crystal & case & theory & remark & result \\
\hline
clean GaN(10-10) & ordered monolayer of the carboxylic acid C12H24O2 (R-COOH → RCOO* + H*, R = undecyl, H* on a surface anion) & BEEF-vdW on rev-vdW-DF2 geometries & this kind of calculation missed its lab check & grafting density giving the lowest per-molecule energy (of 2.43, 3.04 and 4.06) 3.04 molecules/nm² \\
bare (-111) surface of the monoclinic polymorph of ZrO2 & ordered monolayer of the phosphonic acid C12H11O3P (R-PO(OH)2 → RPO3H* + H*, R = biphenyl-4-yl, H* on a surface anion) & optB88-vdW on rev-vdW-DF2 geometries & this kind of calculation missed its lab check; at one density or more, a proton has passed between the heads, so the equation gives their average form; at one density or more, protons moved, so the layer isn't quite the equation's product & surface coverage giving the lowest energy per molecule, out of 2.25 and 4.51 2.25 molecules/nm² \\
bare tetragonal SrTiO3(001), TiO2-ended & ordered monolayer of the amine C8H19N (R-NH2 → RNH2*, R = octyl) & r2SCAN+rVV10 on rev-vdW-DF2 geometries & this kind of calculation missed its lab check & surface coverage giving the lowest energy per molecule, out of 3.3 and 4.95 3.30 molecules/nm² \\
bare rutile GeO2(110) & ordered monolayer of the carboxylic acid C5H10O2 (R-COOH → RCOO* + H*, R = butyl, H* on a surface anion) & rev-vdW-DF2 & this kind of calculation missed its lab check; sensitive to the slab's thickness; at one density or more, protons moved, so the layer isn't quite the equation's product & grafting density giving the lowest per-molecule energy (of 2.8, 3.74 and 4.2) 2.80 molecules/nm² \\